First-principles data

GeSi3 (P-4m2), interstitial Mn, an ordered alloy by DFT-HSE06 => shortest Mn–Si bond length, q = +2 2.49 Å, shortest Mn–Si bond length, q = +1 2.47 Å